Calculations on rhombohedral FeNiC2O6 (R-3) with r2SCAN (remark: doubtful: it includes the strain energy of another functional's geometry) yield an enthalpy of mixing ΔH_mix from the R-3c end members FeCO3 and NiCO3 of -0.279 meV per atom.